Calculations on Cu2ZnSnTe3Se (space group Cm) with HSE06 hybrid DFT yield an average volume per atom of 28 Å3/atom.
Calculations on BaBS3 (space group P2_1/c) with r2SCAN meta-GGA yield an average volume per atom of 26 Å3/atom.